| Formula | Case | Theory | Remark | out-of-plane potential difference (top minus bottom, in vacuum) [mV] | Frequency of the shearing vibration between rigid layers [1/cm] | LB mode frequency (rigid-layer approximation) [1/cm] |
|---|---|---|---|---|---|---|
| bilayer with HfS2 below and PtSSe above, AbC BaC stacking, PtSSe layered S-Pt-Se from the bottom | sites lettered from the bottom, anions in capitals, strained to a common lattice | optB86b-vdW | not checked against measurements | 510.4 | 14.3 | 28.1 |